Simulation summary

gas-phase reaction P(SH)3 → P(SH)2 + SH
functional: PBE0-D3(BJ)
reactant P-S distance to the leaving group: 2.123 Å
Wiberg-Mayer bond order to the leaving group (total): 0.98
compliance-based force constant of the bond that breaks: 216 N/m
atoms-in-molecules (AIM) charge on the leaving ligand in the reactant: -0.32 e
electronic dissociation energy to unrelaxed fragments: 270 kJ mol⁻¹